crystal; space group; system; functional; calculated Eg [eV]
tetragonal Li2AgAsS4; I-42m; (100) surface, d_slab = 5.5 Å; r2SCAN+rVV10; 2.3